Compound	Case	Method	Remark	kB T² d ln k/dT for the reaction from the adsorbed state at 250 °C [eV]	log10 of the first-order rate constant for reaction of the adsorbed species, in s⁻¹, at 250 °C	Base-10 logarithm of the reverse rate coefficient in s⁻¹ at 250 °C	log10 of the reactive sticking coefficient at 250 °C
amorphous HfO2 surface with an OH density of 6.7 nm⁻²	reaction O-H* + SiH3Cl → O-SiH3* + HCl, 1.19 nm² slab cell, gas phase at 10 Pa	transition-state theory on ωB97M-V//r2SCAN+rVV10	r2SCAN+rVV10 missed its lab check on sticking probabilities; a lower path may exist; one patch of a glass that a learned potential made; other bonds change too	0.92	4.3	4.3	-7.8